Simulation summary

DFT-r2SCAN run on SnCd4SeTe4 in R3m finished: calculated direct band gap = 0.750 eV